amino-functionalized (001) facet of monoclinic-phase HfO<sub>2</sub>, carrying 3.8 NH<sub>2</sub> bridges and 3.8 OH bridges per nm², F atom (in F2N; bonded to N; F-N 1.39 Å) of reacted NF3 (split into F2N (on N) and F (on Hf)), θ = 0.95 nm⁻²
functional: HSE06 ΔSCF on r2SCAN+rVV10 geometries
remark: not checked against measurements; the surface is metastable, as it has a lower form; other products may be lower; less sure, as electrons probably drifted into a level that the hole pulls down
core-level F 1s binding-energy shift (relative to F bonded to N in gaseous NF3): -2.50 eV

bare Ta(110), F atom (in F4W; bonded to W) of reacted WF6 (split into F4W (on Ta) and 2 × F (on Ta)), coverage 0.81 per nm²
functional: RPBE ΔSCF on r2SCAN+rVV10 geometries
remark: not checked against measurements; other products may be lower
core-level F 1s binding-energy shift (relative to F bonded to W in gaseous WF6, after adding the adsorbate-free surface's work function): -4.07 eV

amorphous Si<sub>3</sub>N<sub>4</sub> slab with 4.3 F/nm² and 4.3 NH/nm² on its surface, F atom (bonded to W; one of 6 alike) of intact adsorbed WF6, θ = 0.86 nm⁻²
functional: r2SCAN ΔSCF on r2SCAN+rVV10 geometries
remark: not checked against measurements; one small patch, and a learned potential made the glass; the surface is metastable, as it has a lower form; at best metastable, as a reacted form is lower; less sure, as electrons probably drifted into a level that the hole pulls down
core-level F 1s binding-energy shift (relative to F bonded to W in gaseous WF6): -2.97 eV
final-state (screening) part of the F 1s shift (relative to F bonded to W in gaseous WF6): -1.23 eV

hydroxylated (0001) slab of hexagonal La<sub>2</sub>O<sub>3</sub> (OH coverage: 10.0 nm⁻²), F atom (bonded to C; one of 6 alike) of intact adsorbed hexafluoroacetylacetone (enol), θ = 0.83 nm⁻²
functional: PBEsol ΔSCF on r2SCAN+rVV10 geometries
remark: not checked against measurements; one of several forms of this termination; the surface is metastable, as it has a lower form; a bond of the surface opens; a little less sure, as it converged slowly
core-level F 1s binding-energy shift (relative to F bonded to C in gaseous Hhfac, a mean over 6 such atoms): -2.46 eV

α-alumina, nearest-neighbor F<sub>O</sub>–Hf<sub>Al</sub> pair, charge -2, atom: F with 2 Al at 1.82 to 1.93 Å, 5 O at 2.16 to 2.36 Å and 1 Hf at 2.18 Å, part of the defect
functional: r2SCAN ΔSCF
remark: such values missed their lab check, which had only other elements
core-level F 1s binding-energy shift (relative to F on O's site at charge +1): -4.34 eV
initial-state part of the F 1s shift (relative to F on O's site at charge +1): -4.14 eV
final-state (screening) part of the F 1s shift (relative to F on O's site at charge +1): -0.20 eV

monoclinic ZrO2 [P21/c], F on O's site next to Ga on Zr's site, charge -2, on the O site with 3 Zr at 2.05 to 2.16 Å, atom: F with 2 Zr at 2.07 to 2.21 Å, 1 Ga at 2.34 Å and 1 O at 2.46 Å, part of the defect
functional: r2SCAN ΔSCF
remark: such values missed their lab check, which had only other elements
core-level F 1s binding-energy shift (relative to F on O's site at charge +1): -1.48 eV
initial-state part of the F 1s shift (relative to F on O's site at charge +1): -1.18 eV
final-state (screening) part of the F 1s shift (relative to F on O's site at charge +1): -0.30 eV

clean GaN(10-10) surface, F atom (bonded to 2 Ga of the surface) of reacted NF3 (split into N2 (with N from the slab, on Ga) and 3 × F (on Ga)), θ = 1.01 nm⁻²
functional: PBEsol ΔSCF on r2SCAN+rVV10 geometries
remark: not checked against measurements; other products may be lower
core-level F 1s binding-energy shift (relative to F bonded to N in gaseous NF3): -4.27 eV